r²SCAN+rVV10 run on (101) surface of α-cristobalite SiO2 with a single-silanol density of 4.9 nm⁻², etch step (*O)3SiF + PF3(g) → (*O)2SiF2 + *OPF2 (PF3 breaking the Si-O back bond), 1.63 nm² supercell (remark: not checked against measurements) finished: E_ads = E(surface + reactant) − E(surface) − E(reactant) = -0.31 eV, energy change on forming the product from the separated reactants = 0.40 eV
RPBE//r²SCAN+rVV10 run on Si(100) 2×1 with both atoms of every dimer bearing one H, etch step (*Si)SiI3 + I(g) → *Si• + SiI4(g) (I• breaking the last Si-Si back bond; once the site has reacted with 2 HI), surface unit cell of 1.18 nm² (remark: not checked against measurements; other bonds change too; without the halogen atom's spin-orbit coupling) finished: E_ads of the reactant prior to reaction (more negative = stronger binding) = -0.13 eV, E_rxn, isolated reactants to isolated products = -2.20 eV